{"formula": "amorphous multicomponent oxide with In, Ga and Zn cations in a mole ratio of 1:1:4", "case": "O atom (bonded to 1 In, 1 Ga and 2 Zn; 3.19 Å from the defect) at an O vacancy (charge 0; the missing O was bonded to 1 In and 3 Zn; nearest metals Zn at 1.5 Å, Zn at 1.7 Å, Zn at 1.8 Å, In at 2.3 Å and Zn at 3.3 Å)", "xc": "LAK on r2SCAN geometries", "remark": "such values missed their lab check; a learned potential made the glass", "electric quadrupole coupling constant C_Q of the O-17 nucleus [MHz]": 3.91}
{"formula": "a-InGaZnO4 (low density, 5.53 g/cc)", "case": "O atom (bonded to 2 In, 1 Ga and 1 Zn; 3.20 Å from the defect) at an O vacancy (charge 0; the missing O was bonded to 1 In, 1 Ga and 1 Zn; nearest metals Ga at 1.5 Å, Zn at 1.7 Å, In at 2.1 Å, Ga at 2.8 Å and Ga at 3.3 Å)", "xc": "LAK on r2SCAN geometries", "remark": "such values missed their lab check; a learned potential made the glass", "electric quadrupole coupling constant C_Q of the O-17 nucleus [MHz]": -1.96}
{"formula": "amorphous multicomponent oxide with In, Ga and Zn cations in a mole ratio of 3:1:2", "case": "O atom (bonded to 3 In; 2.15 Å from the defect) at an O vacancy (charge +2; the missing O was bonded to 1 In and 2 Zn; nearest metals Zn at 2.2 Å, In at 2.6 Å, Zn at 2.9 Å, Zn at 3.2 Å and In at 3.2 Å)", "xc": "LAK on r2SCAN geometries", "remark": "such values missed their lab check; a learned potential made the glass", "electric quadrupole coupling constant C_Q of the O-17 nucleus [MHz]": 4.17}
{"formula": "a-In-Zn-O (cation ratio In:Zn = 1:2)", "case": "O atom (bonded to 1 In and 3 Zn; 3.64 Å from the defect) at interstitial H (charge -1; as a hydroxyl; nearest metals Zn at 2.3 Å, Zn at 2.4 Å, Zn at 2.5 Å, In at 2.8 Å and Zn at 3.0 Å)", "xc": "HSE06 on r2SCAN geometries", "remark": "such values missed their lab check; a learned potential made the glass; metals trap two of the electrons, and in HSE06 such forms are almost never as stable as charge +1", "electric quadrupole coupling constant C_Q of the O-17 nucleus [MHz]": -2.33}
{"formula": "a-In-Zn-O (cation ratio In:Zn = 1:1)", "case": "O atom (bonded to 3 In and 1 Zn at 1.97 to 2.30 Å), defect-free, quenched sample 4", "xc": "HSE06 on r2SCAN geometries", "remark": "such values missed their lab check; a learned potential made the glass; the sign means little, as η is near 1", "electric quadrupole coupling constant C_Q of the O-17 nucleus [MHz]": 1.98}
{"formula": "a-In-Ga-O (cation ratio In:Ga = 2:1)", "case": "O atom (bonded to 2 In and 1 Ga; 3.72 Å from the defect) at an O vacancy holding two H (charge +2; as one H on metal and a hydroxyl; the missing O was bonded to 3 In and 1 Ga; nearest metals In at 2.1 Å, Ga at 2.1 Å, In at 2.4 Å, In at 2.6 Å and In at 3.3 Å)", "xc": "LAK on r2SCAN geometries", "remark": "such values missed their lab check; a learned potential made the glass", "electric quadrupole coupling constant C_Q of the O-17 nucleus [MHz]": 4.83}
{"formula": "amorphous multicomponent oxide with In, Ga and Zn cations in a mole ratio of 1:2:1", "case": "O atom (bonded to 1 In and 2 Ga at 1.90 to 2.06 Å), defect-free, quenched sample 2", "xc": "HSE06 on r2SCAN geometries", "remark": "such values missed their lab check; a learned potential made the glass", "electric quadrupole coupling constant C_Q of the O-17 nucleus [MHz]": 4.75}
{"formula": "amorphous In-Ga-Zn oxide (In:Ga:Zn = 2:1:1)", "case": "O atom (bonded to 1 In and 2 Ga; to 2 In and 2 Ga without the defect; 3.61 Å from the defect) at an O vacancy (charge +2; the missing O was bonded to 2 In and 1 Ga; nearest metals In at 2.3 Å, Ga at 2.4 Å, In at 2.4 Å, In at 2.7 Å and Ga at 3.5 Å)", "xc": "DFT (r2SCAN)", "remark": "such values missed their lab check; a learned potential made the glass; includes a lasting rearrangement of the glass", "electric quadrupole coupling constant C_Q of the O-17 nucleus [MHz]": -3.49, "quadrupole asymmetry parameter η": 0.72}
{"formula": "amorphous multicomponent oxide with In, Ga and Zn cations in a mole ratio of 3:1:1", "case": "O atom (bonded to 3 In and 1 Zn at 2.04 to 2.20 Å), defect-free, quenched sample 1", "xc": "LAK on r2SCAN geometries", "remark": "such values missed their lab check; a learned potential made the glass", "electric quadrupole coupling constant C_Q of the O-17 nucleus [MHz]": 1.52}
{"formula": "a-In-Ga-O (cation ratio In:Ga = 1:5)", "case": "O atom (bonded to 3 Ga; 2.70 Å from the defect) at an O vacancy holding one H (charge -1; as H on metal; the missing O was bonded to 3 Ga; nearest metals Ga at 1.6 Å, In at 1.8 Å, Ga at 2.1 Å, Ga at 3.1 Å and Ga at 3.4 Å)", "xc": "HSE06 on r2SCAN geometries", "remark": "such values missed their lab check; a learned potential made the glass; metals trap two of the electrons, and in HSE06 such forms are almost never as stable as charge +1", "electric quadrupole coupling constant C_Q of the O-17 nucleus [MHz]": 4.69}
{"formula": "amorphous multicomponent oxide with In, Ga and Zn cations in a mole ratio of 4:1:1", "case": "O atom (bonded to 4 In; 3.56 Å from the defect) at an O vacancy holding one H (charge -1; as H on metal; the missing O was bonded to 3 In and 1 Zn; nearest metals Zn at 1.6 Å, In at 2.1 Å, In at 2.2 Å, In at 3.6 Å and In at 3.7 Å)", "xc": "DFT (r2SCAN)", "remark": "such values missed their lab check; a learned potential made the glass; it may ionize in a larger cell; metals trap two of the electrons, and in HSE06 such forms are almost never as stable as charge +1; includes a lasting rearrangement of the glass; the sign means little, as η is near 1", "electric quadrupole coupling constant C_Q of the O-17 nucleus [MHz]": -1.90, "quadrupole asymmetry parameter η": 0.92}
{"formula": "amorphous In-Zn oxide (In:Zn = 5:1)", "case": "O atom (bonded to 3 In and 1 Zn at 1.99 to 2.28 Å), defect-free, quenched sample 2", "xc": "HSE06 on r2SCAN geometries", "remark": "such values missed their lab check; a learned potential made the glass", "electric quadrupole coupling constant C_Q of the O-17 nucleus [MHz]": -2.46}
{"formula": "amorphous multicomponent oxide with In, Ga and Zn cations in a mole ratio of 10:1:1", "case": "O atom (neighbours In at 2.09 Å (which has 5 O), In at 2.15 Å (5 O), In at 2.31 Å (5 O), In at 2.51 Å (5 O); 2.47 Å from the defect) at an O vacancy (charge +2; the missing O was bonded to 4 In; nearest metals In at 2.2 Å, In at 2.5 Å, In at 2.6 Å, In at 2.6 Å and In at 3.7 Å)", "xc": "DFT (r2SCAN)", "remark": "such values missed their lab check; a learned potential made the glass", "electric quadrupole coupling constant C_Q of the O-17 nucleus [MHz]": -3.87, "quadrupole asymmetry parameter η": 0.80}
{"formula": "amorphous multicomponent oxide with In, Ga and Zn cations in a mole ratio of 1:1:2", "case": "O atom (bonded to 1 In and 3 Zn; 3.71 Å from the defect) at an O vacancy holding one H (charge +1; as H on metal; the missing O was bonded to 1 In and 3 Zn; nearest metals Zn at 1.8 Å, In at 2.1 Å, Zn at 2.3 Å, Zn at 2.5 Å and Zn at 3.6 Å)", "xc": "HSE06 on r2SCAN geometries", "remark": "such values missed their lab check; a learned potential made the glass", "electric quadrupole coupling constant C_Q of the O-17 nucleus [MHz]": 2.92}
{"formula": "amorphous Ga-Zn oxide (Ga:Zn = 1:5)", "case": "O atom (bonded to 1 Ga and 2 Zn; 2.72 Å from the defect) at an O vacancy holding one H (charge -1; as H on metal; the missing O was bonded to 4 Zn; nearest metals Zn at 1.7 Å, Zn at 2.1 Å, Zn at 2.2 Å, Zn at 2.7 Å and Ga at 3.1 Å)", "xc": "HSE06 on r2SCAN geometries", "remark": "such values missed their lab check; a learned potential made the glass; it may ionize in a larger cell; metals trap two of the electrons, and in HSE06 such forms are almost never as stable as charge +1", "electric quadrupole coupling constant C_Q of the O-17 nucleus [MHz]": 4.68}
{"formula": "amorphous multicomponent oxide with In, Ga and Zn cations in a mole ratio of 4:2:3", "case": "O atom (bonded to 2 In and 2 Zn at 2.09 to 2.16 Å), defect-free, quenched sample 3", "xc": "DFT (r2SCAN)", "remark": "such values missed their lab check; a learned potential made the glass; the sign means little, as η is near 1", "electric quadrupole coupling constant C_Q of the O-17 nucleus [MHz]": 1.85, "quadrupole asymmetry parameter η": 1}
{"formula": "a-Ga-Zn-O (cation ratio Ga:Zn = 1:1)", "case": "O atom (bonded to 2 Ga and 2 Zn at 1.85 to 2.09 Å), defect-free, quenched sample 1", "xc": "r2SCAN with semicore states", "remark": "such values missed their lab check; a learned potential made the glass", "electric quadrupole coupling constant C_Q of the O-17 nucleus [MHz]": 3.20}
{"formula": "a-In-Ga-O (cation ratio In:Ga = 3:1)", "case": "O atom (neighbours Ga at 1.83 Å (which has 4 O), Ga at 1.87 Å (4 O), In at 2.27 Å (6 O); 2.13 Å from the defect) at an O vacancy (charge +2; the missing O was bonded to 1 In and 2 Ga; nearest metals Ga at 2.0 Å, Ga at 2.1 Å, In at 2.2 Å, Ga at 3.2 Å and In at 3.2 Å)", "xc": "HSE06 on r2SCAN geometries", "remark": "such values missed their lab check; a learned potential made the glass", "electric quadrupole coupling constant C_Q of the O-17 nucleus [MHz]": 5.57, "quadrupole asymmetry parameter η": 0.38}
{"formula": "amorphous In-Ga-Zn oxide (In:Ga:Zn = 2:1:3)", "case": "O atom (bonded to 1 In, 2 Ga and 1 Zn; 2.74 Å from the defect) at an O vacancy (charge +2; the missing O was bonded to 2 In and 1 Zn; nearest metals Zn at 2.1 Å, In at 2.2 Å, In at 2.3 Å, In at 3.3 Å and Zn at 3.5 Å)", "xc": "LAK on r2SCAN geometries", "remark": "such values missed their lab check; a learned potential made the glass", "electric quadrupole coupling constant C_Q of the O-17 nucleus [MHz]": 3.37}
{"formula": "a-In-Zn-O (cation ratio In:Zn = 1:3)", "case": "O atom (bonded to 2 In and 2 Zn; 3.92 Å from the defect) at an O vacancy holding one H (charge -1; as H on metal; the missing O was bonded to 1 In and 3 Zn; nearest metals Zn at 1.5 Å, Zn at 2.0 Å, Zn at 2.1 Å, In at 2.1 Å and In at 3.5 Å)", "xc": "LAK on r2SCAN geometries", "remark": "such values missed their lab check; a learned potential made the glass; it may ionize in a larger cell; metals trap two of the electrons, and in HSE06 such forms are almost never as stable as charge +1; the sign means little, as η is near 1", "electric quadrupole coupling constant C_Q of the O-17 nucleus [MHz]": 2.40}
{"formula": "amorphous In-Ga-Zn oxide (In:Ga:Zn = 2:2:1)", "case": "O atom (bonded to 2 In and 1 Ga at 2.00 to 2.12 Å), defect-free, quenched sample 6", "xc": "DFT (r2SCAN)", "remark": "such values missed their lab check; a learned potential made the glass", "electric quadrupole coupling constant C_Q of the O-17 nucleus [MHz]": 3.45, "quadrupole asymmetry parameter η": 0.69}
{"formula": "amorphous In-Ga-Zn oxide (In:Ga:Zn = 2:1:2)", "case": "O atom (bonded to 1 In and 2 Ga at 1.86 to 2.35 Å), defect-free, quenched sample 2", "xc": "DFT (r2SCAN)", "remark": "such values missed their lab check; a learned potential made the glass", "electric quadrupole coupling constant C_Q of the O-17 nucleus [MHz]": -2.82, "quadrupole asymmetry parameter η": 0.72}
{"formula": "amorphous multicomponent oxide with In, Ga and Zn cations in a mole ratio of 1:3:6", "case": "O atom (bonded to 4 Zn at 1.94 to 2.02 Å), defect-free, quenched sample 4", "xc": "LAK on r2SCAN geometries", "remark": "such values missed their lab check; a learned potential made the glass", "electric quadrupole coupling constant C_Q of the O-17 nucleus [MHz]": -2.12}
{"formula": "amorphous multicomponent oxide with In, Ga and Zn cations in a mole ratio of 1:3:2", "case": "O atom (bonded to 1 Ga and 3 Zn; 3.02 Å from the defect) at an O vacancy (charge +2; the missing O was bonded to 1 In, 1 Ga and 2 Zn; nearest metals In at 2.4 Å, Zn at 2.5 Å, Zn at 2.8 Å, Ga at 3.0 Å and Ga at 3.3 Å)", "xc": "HSE06 on r2SCAN geometries", "remark": "such values missed their lab check; a learned potential made the glass", "electric quadrupole coupling constant C_Q of the O-17 nucleus [MHz]": 2.29}
{"formula": "a-In-Zn-O (cation ratio In:Zn = 2:1)", "case": "O atom (bonded to 4 In; 3.12 Å from the defect) at an O vacancy holding two H (charge 0; as two H on metals; the missing O was bonded to 4 In; nearest metals In at 2.1 Å, In at 2.2 Å, In at 2.7 Å, In at 3.0 Å and In at 3.5 Å)", "xc": "DFT (r2SCAN)", "remark": "such values missed their lab check; a learned potential made the glass; the structure isn't a minimum in HSE06", "electric quadrupole coupling constant C_Q of the O-17 nucleus [MHz]": 1.93, "quadrupole asymmetry parameter η": 0.74}
{"formula": "amorphous In2O3", "case": "O atom (bonded to 4 In; 2.58 Å from the defect) at interstitial H (charge -1; as H on metal; nearest metals In at 1.8 Å, In at 2.3 Å, In at 2.5 Å, In at 2.5 Å and In at 3.2 Å)", "xc": "LAK on r2SCAN geometries", "remark": "such values missed their lab check; a learned potential made the glass; usually not the lowest form at this charge", "electric quadrupole coupling constant C_Q of the O-17 nucleus [MHz]": -2.56}
{"formula": "a-Ga-Zn-O (cation ratio Ga:Zn = 5:1)", "case": "O atom (bonded to 3 Ga at 1.84 to 1.96 Å), defect-free, quenched sample 1", "xc": "HSE06 on r2SCAN geometries", "remark": "such values missed their lab check; a learned potential made the glass", "electric quadrupole coupling constant C_Q of the O-17 nucleus [MHz]": 5.80}
{"formula": "a-Ga2O3", "case": "O atom (bonded to 3 Ga; 3.20 Å from the defect) at an O vacancy (charge 0; the missing O was bonded to 2 Ga; nearest metals Ga at 1.3 Å, Ga at 1.6 Å, Ga at 3.0 Å, Ga at 3.5 Å and Ga at 3.7 Å)", "xc": "HSE06 on r2SCAN geometries", "remark": "such values missed their lab check; a learned potential made the glass; includes a lasting rearrangement of the glass", "electric quadrupole coupling constant C_Q of the O-17 nucleus [MHz]": 5.68}
{"formula": "amorphous In-Ga-Zn oxide (In:Ga:Zn = 3:2:1)", "case": "O atom (bonded to 2 In and 1 Ga at 1.82 to 2.14 Å), defect-free, quenched sample 1", "xc": "HSE06 on r2SCAN geometries", "remark": "such values missed their lab check; a learned potential made the glass", "electric quadrupole coupling constant C_Q of the O-17 nucleus [MHz]": 5.40}